Calculated properties

SevenNet-l3i5+D3(BJ) (machine-learned potential) predicts that Zn2HfSnO6 (space group Cm) has a bulk modulus of 120 GPa.